With r2SCAN on HSE06 geometries, we obtain for Si on Al's site next to a vacancy of N in wurtzite AlN (P63mc) (charge +1, spin 1/2, about Cs symmetry, nucleus: N with 1 Si at 1.79 Å and 3 Al at 1.92 to 1.95 Å, 1.79 Å from the atom with the most spin, mean of 2 alike) a ¹⁴N nuclear quadrupole coupling constant of 1.04 MHz and a Voronoi spin population of the atom of 0.041 electrons.